Within r2SCAN with semicore states, an O atom (bonded to 3 In at 2.02 to 2.26 Å) in amorphous In-Ga-Zn oxide (In:Ga:Zn = 3:2:1) (defect-free, quenched sample 2) (remark: such values missed their lab check; a learned potential made the glass) is found to have an electric quadrupole coupling constant C_Q of the O-17 nucleus of 4.24 MHz.

Substitutional Pd on the Al sublattice at an anti-phase boundary on (110) in cubic NiAl in Pm3̄m, no. 221 (displacement vector 1/2[11̄1], after lateral displacement from the ideal structure) was studied in PBEsol on r2SCAN geometries (remark: not checked against measurements; the reference site may not be converged), where its segregation energy at the site closest to the fault plane (negative = bound) equals -0.238 eV.

Within ωB97X-D3(BJ), gaseous ScCl3(SMe2)⁻ (doublet, anion of: trichloro(dimethyl sulfide)scandium) is found to have a Hirshfeld charge on Sc of 0.14 e, a Hirshfeld q_min(Cl) of -0.42 e, a most positive Hirshfeld charge on a single Cl atom of -0.38 e, a Hirshfeld charge on the dimethyl sulfide ligand of 0.07 e, a Sc Hirshfeld spin population of 0.83 and a lowest Hirshfeld spin population (N_α − N_β) on one Cl atom of 0.01.

Within r2SCAN+rVV10, anatase TiO2 with 1 Ca for Ti and 2 interstitial H in 8 formula units (lowest arrangement found, stress-free, space group P1) (remark: not checked against measurements) is found to have an O-projected weight of the valence band edge of 0.97 and a proportion of the conduction band edge derived from titanium states of 0.97.

An O atom (bonded to 1 In and 3 Zn; 2.53 Å from the defect) at interstitial H (charge -1; as H on metal; nearest metals Zn at 1.6 Å, Zn at 1.8 Å, In at 2.2 Å, Zn at 2.6 Å and Zn at 3.4 Å) in amorphous In-Zn-O with In:Zn = 1:3 was studied in HSE06 on r2SCAN geometries (remark: such values missed their lab check; a learned potential made the glass; usually not the lowest form at this charge; includes a lasting rearrangement of the glass), where its electric quadrupole coupling constant C_Q of the O-17 nucleus equals 1.18 MHz.

An O atom (neighbours Zn at 1.88 Å (which has 3 O), Zn at 1.94 Å (4 O), In at 2.12 Å (4 O); 2.99 Å from the defect) at an O vacancy (charge +1; the missing O was bonded to 3 In; nearest metals In at 2.2 Å, In at 2.3 Å, In at 3.0 Å, Zn at 3.2 Å and In at 3.7 Å) in amorphous InGaZnO₄ with a low mass density of 4.75 g cm⁻³ was studied in LAK on r2SCAN geometries (remark: not checked against measurements; a learned potential made the glass; this form is never the stable one in HSE06), where its isotropic component of the ¹⁷O hyperfine tensor equals -75.7 MHz, its ¹⁷O hyperfine principal value (smallest in magnitude) equals -68.6 MHz, its ¹⁷O hyperfine tensor eigenvalue of second-largest magnitude equals -68.6 MHz and its ¹⁷O hyperfine tensor eigenvalue of greatest magnitude equals -89.9 MHz.

K_{Si} in 4H-SiC (site 2a, first coordination shell 4 × C, average site–C distance 1.88 Å) was studied in G0W0 from r2SCAN + r2SCAN relaxation energies (remark: an unsure finite-size correction; the host's gap may be too narrow; not converged with the cell's size; not checked against measurements), where its ε(2−/3−) − E_v equals 2.67 eV.

The reaction O-[C3H9Si]* + MoCl5 → O-MoCl4* + [C3H9Si]Cl at a full inhibitor layer of (dimethylamino)trimethylsilane (bound by SiMe3(NMe2) + H* → SiC3H9* + C2H7N; 2.7 per nm²) on amorphous Al₂O₃ film surface with an areal OH density of 7.2/nm² (10 Pa gas pressure, 1.11 nm² cell) was studied in transition-state theory on rev-vdW-DF2//r2SCAN+rVV10 (remark: not checked against measurements; one patch of a glass that a learned potential made; the slab has a lower form; with estimated vibrations), where its base-10 logarithm of the per-site net rate in s⁻¹ at 250 °C, assuming no competing reactions equals -10.9, its base-10 logarithm of the per-site net rate in s⁻¹ at 400 °C, assuming no competing reactions equals -8.8 and its base-10 logarithm of the per-site net rate in s⁻¹ at 550 °C, assuming no competing reactions equals -7.5.

Within r2SCAN-D4//ωB97X-D3(BJ), the gas-phase dissociative ionization e⁻ + TiCl3(SMe) → TiCl2(SMe)⁺ (rearranged) + Cl + 2 e⁻ (remark: not checked against measurements) is found to have a minimum energy thermochemically required for the reaction at 0 K of 12.18 eV.

Within LAK on r2SCAN geometries, a Ga atom (bonded to 4 O; 3.43 Å from the defect) at an O vacancy holding two H (charge 0; as two H on metals; the missing O was bonded to 3 Ga; nearest metals Ga at 1.6 Å, Ga at 2.0 Å, Ga at 2.1 Å, Ga at 3.5 Å and Ga at 3.5 Å) in amorphous Ga-Zn-O with Ga:Zn = 5:1 (remark: such values missed their lab check; a learned potential made the glass) is found to have a ⁷¹Ga quadrupolar coupling constant C_Q of -21.8 MHz.

the gas-phase dissociative ionization e⁻ + Mo(CO)4(PMe3) → Mo(CO)3(PMe3)⁺ + CO + 2 e⁻ was studied in r2SCAN-D4//ωB97X-D3(BJ) (remark: not checked against measurements), where its minimum energy thermochemically required for the reaction at 0 K equals 8.92 eV.

Within transition-state theory with Eckart tunneling on ωB97M-V//ωB97X-D3(BJ), the gas-phase oxidative addition MoCp2 + NH3 → MoH(NH2)Cp2 (remark: this method missed its lab check on rates; needs a change of spin, so may be far slower; may be far slower at low pressure) is found to have a high-pressure-limit log₁₀(reaction efficiency per collision) on the singlet PES at 100 °C of -16.2, a high-pressure-limit log₁₀(reaction efficiency per collision) on the singlet PES at 200 °C of -13.9, a high-pressure-limit log₁₀(reaction efficiency per collision) on the singlet PES at 300 °C of -12.4 and a high-pressure-limit log₁₀(reaction efficiency per collision) on the singlet PES at 400 °C of -11.2.

Within transition-state theory on HSE06-D3(BJ)//r2SCAN+rVV10, the etch step (*Si)3Si• + SF6(g) → (*Si)3SiF + SF5(g) (the dangling bond taking F from SF6) on Si(111) whose top-layer Si atoms each carry one F (simulation cell with a 1.15 nm² cross-section parallel to the surface) (remark: this method missed its lab check on barriers; semilocal DFT tends to lower or remove radicals' barriers) is found to have a base-10 logarithm of the forward rate per unoccupied site in s⁻¹, from the gas at 1 Torr, 25 °C of -4.3, a base-10 logarithm of the forward rate per unoccupied site in s⁻¹, from the gas at 1 Torr, 250 °C of -0.9, a base-10 logarithm of the forward rate per unoccupied site in s⁻¹, from the gas at 1 Torr, 600 °C of 1.2, a log10 k (k in s⁻¹) at 25 °C, starting from the adsorbed state of 3.5 and a log10 k (k in s⁻¹) at 250 °C, starting from the adsorbed state of 7.8.

the hydrolysis of Si(NHSiH₃)(OSiH₃)(OH)-NHSiH₃ (a SiON cluster model) at the Si-N bond by liquid water (neat H₂O, associative path, 3 added explicit H₂O) was studied in PBE0-D3(BJ)/SMD//B3LYP-D4 (remark: this method missed its lab check; ωB97M-V's Si-N barriers are far below those from measured etch rates), where its free energy of activation ΔG_act (25 °C, max. rise from reactants or any prior minimum) equals 79.6 kJ/mol and its decadic logarithm of the Eyring–Polanyi rate per bond in s⁻¹ at 25 °C in neat water equals -1.2.

Within r2SCAN+rVV10, layered hexagonal (held flat) Al0.75Sc0.25N with La on 16.7% of the cation sites (clamped to the wurtzite phase's (0001) plane at -1% biaxial strain, one quasi-random Al28Sc12La8N48 cell) (remark: not checked against measurements) is found to have a unit-cell edge length a of 3.330 Å and a cell parameter c of 5.156 Å.

MoOF4 adsorbed on a full inhibitor layer of (dimethylamino)trimethylsilane (bound by SiMe3(NMe2) → SiC5H14N* + ½ H2; 2.0 per nm²) on clean (110) facet of Mo (cell footprint 1.54 nm²) was studied in r2SCAN+rVV10 (remark: not checked against measurements; the inhibitors move aside, over an unknown barrier), where its adsorption energy for molecular (undissociated) adsorption, negative if favorable equals -3.78 eV.